When the reaction MoCl5 → MoCl4* + Cl* at a full inhibitor layer of 3-hexyne (bound by hexyne → C6H10*; 0.6 per nm²) on disordered RuO2 layer on Ru(0001), with 3.8 OH per nm² (a model of ruthenium's native oxide) (1.57 nm² cell, gas at 10 Pa) is calculated with transition-state theory on optB88-vdW//r2SCAN+rVV10 (remark: not checked against measurements; from a constrained structure, not a true saddle; its electronic state is in doubt; one patch of a glass that a learned potential made; with estimated vibrations), the Arrhenius activation energy of the reaction from the adsorbed state (400 °C) is 0.14 eV, the log10 of the rate constant of the reaction from the adsorbed state in s⁻¹ (400 °C) is 12.1, the log10 of the reverse rate constant in s⁻¹ (400 °C) is 12.1 and the log10 of the forward rate per site in s⁻¹, ignoring the reverse reaction (400 °C) is 4.1.
We ran transition-state theory on r2SCAN+rVV10 on the reaction Hf(OiPr)4 → Hf(OiPr)3* + OiPr* (Hf(OiPr)4 = tetraisopropoxohafnium) at a full inhibitor layer of butanethiol (bound by BuSH → C4H9S* + ½ H2; 6.1 per nm²) on bare W(110) slab (1.48 nm² cell, gas at 10 Pa) (remark: not checked against measurements; a structure isn't fully relaxed; from a constrained structure, not a true saddle; with estimated vibrations) and found that its log10 of the prefactor of the reaction from the adsorbed state in s⁻¹ (250 °C) is 10.3 and its log10 of the rate constant of the reaction from the adsorbed state in s⁻¹ (250 °C) is -76.2.